Simulation summary

| Compound | Symmetry | Case | Method | Remark | Result | expt. |
|---|---|---|---|---|---|---|
| ScBC | P6_3/mmc, #194 | - | r2SCAN, quasi-harmonic to first order | - | mean linear thermal expansion at 300 K by r2SCAN 5.9 10⁻⁶/K; mean linear thermal expansion from 300 to 1000 K by r2SCAN 8.1 10⁻⁶/K; mean Grüneisen parameter at 300 K by r2SCAN 1.38; thermal expansion along a at 300 K by r2SCAN 4.5 10⁻⁶/K; thermal expansion along b at 300 K by r2SCAN 4.5 10⁻⁶/K; thermal expansion along c at 300 K by r2SCAN 8.7 10⁻⁶/K | - |
| IrThAs | P6_3mc, #186 | - | PBE | - | formation energy -1.07 eV per atom | - |
| IrCuS3 | Cmc2_1, #36 | - | HSE06 | - | theoretical least direct gap 1.69 eV | - |
| AlOF | Pmmn | orbitals: Al F O | r2SCAN+D4 | - | share of O p at the bottom of a free layer's empty states 0.0 % | - |
| Ag3LaF12 | Im-3, #204 | - | r2SCAN | - | formation energy -2.00 eV per atom | - |
| YbRhAs | P-62m | - | r2SCAN | - | net magnetic moment 0.00 μB per atom | - |
| Be2Cr3F13 | R-3m | - | r2SCAN+U | - | density 2.03 g/cm³; energy above competing phases 29 meV/atom | - |
| VScSi | P-62m, #189 | - | r2SCAN | - | shear modulus 87 GPa; Young's modulus 212 GPa | - |
| AlPdTh | P-62m, #189 | - | r2SCAN | - | volume 21.4 Å³ per atom | - |
| TiHf3Ge2 | P4_2/mmc, #131 | - | r2SCAN | - | largest atomic moment 0.90 μB; magnetisation 0.00 T; size of the spin polarisation at Fermi level 0.0 %; lead of parallel spins over the best other order -80 meV per magnetic atom | - |
| FeZn2OCl5 | Amm2, #38 | - | r2SCAN+U+rVV10 | - | volume 21.9 Å³ per atom | - |
| Ga2Tb3 | I4/mcm, #140 | - | r2SCAN | 4f moments left out | largest atomic moment 0.07 μB; magnetisation 0.02 T; size of the spin polarisation at Fermi level 0.0 % | - |
| Sr7Mn2O11 | I4/mmm | - | r2SCAN | - | largest atomic moment 2.38 μB; magnetisation 0.00 T; lead of parallel spins over the best other order -97 meV per magnetic atom | - |
| Cu3LiO4 | Cmmm, #65 | - | r2SCAN | - | volume 9.8 Å³ per atom | - |
| CaNa2Cl4 | I-42d, #122 | - | r2SCAN+rVV10 | - | density 2.39 g/cm³; energy above competing phases 31 meV/atom; cohesive energy 3.79 eV/atom | - |
| Ni16Sc6Si7 | Fm-3m, #225 | - | r2SCAN | the magnetic order is undecided | net magnetic moment 0.03 μB per atom | - |
| SnZr2S6 | P-31m, #162 | - | r2SCAN+rVV10 | - | volume 23.2 Å³ per atom | - |
| Y2MnFe3 | R-3m | - | r2SCAN | - | formation energy 0.07 eV per atom | - |
| Fe2P2O7 | P-1, #2 | - | r2SCAN | - | largest atomic moment 3.36 μB; magnetisation 0.00 T; lead of parallel spins over the best other order -6 meV per magnetic atom | - |
| ZnCl2 | I4_1/amd, #141 | - | r2SCAN | - | formation energy -1.29 eV per atom | ZnCl2 (tetragonal): formation enthalpy = -415.1 kJ/mol (298 K) |
| Cr2S3 | Pbcn | - | r2SCAN | - | net magnetic moment 1.20 μB per atom | - |
| ThBaO3 | Imma, #74 | - | r2SCANh | - | theoretical band gap 5.02 eV | - |
| Bi2SrO4Cl | P4/mmm, #123 | - | r2SCAN+rVV10 | the magnetic order is undecided | largest atomic moment 0.23 μB; magnetisation 0.08 T; size of the spin polarisation at Fermi level 84 %; lead of parallel spins over the best other order 0.0 meV per magnetic atom | - |
| Ba2MnRhO6 | P-3m1 | - | r2SCAN+U | - | volume 14.1 Å³ per atom | - |
| Sr2YRuO6 | P21/c | - | a study of an altermagnet's splitting in HSE06 (with r2SCAN's k-mesh correction) | - | mean altermagnetic splitting in HSE06 0.018 eV | - |
| Co3Ba3O8 | P2_1/m, #11 | - | r2SCAN+U | - | largest atomic moment 2.88 μB; magnetisation 0.00 T; lead of parallel spins over the best other order -192 meV per magnetic atom | - |
| Rb3SbAs6 | R3m, #160 | - | r2SCAN | - | net magnetic moment 0.00 μB per atom | - |
| Mn4CsAsSe3 | Amm2, #38 | - | HSE06 | - | theoretical least direct gap 2.51 eV; density 3.82 g/cm³ | - |
| Co3Mn3B2 | P2_1, #4 | - | r2SCAN | - | density 7.44 g/cm³; cohesive energy 4.76 eV/atom; states at Fermi level 0.50 per eV per atom | - |
| TaLaSr2O6 | R-3, #148 | - | HSE06 | - | volume 15.2 Å³ per atom | - |
| PbInZr6 | Fm-3m, #225 | - | r2SCAN | - | formation energy -0.26 eV per atom | - |
| MgZnPo2 | P-4m2 | - | a fit to the RPA's screening (on r2SCAN's bands) | - | inverse range of the screening 1.08 Å⁻¹ | - |